Calculated properties

ScSi deposited on Si(110), with interfacial Se by r²SCAN => areal energy density of the interface 0.63 J/m²
WSi₂ deposited on Cd₂SeTe(001) by r²SCAN => areal energy density of the interface 2.09 J/m²
TiCu on diamond(001) by r²SCAN => areal energy density of the interface 2.38 J/m²
LuSi deposited on InP(001) by r²SCAN => areal energy density of the interface -0.34 J/m²
NbRh₃ deposited on 6H-SiC(0001) by r²SCAN => areal energy density of the interface 0.60 J/m²
W₂B deposited on GaP(001) by r²SCAN => areal energy density of the interface 1.23 J/m²
RuAl deposited on AlP(110) by r²SCAN => areal energy density of the interface 0.93 J/m²
Ta₂B deposited on InAlAs₂(001) by r²SCAN => areal energy density of the interface 1.46 J/m²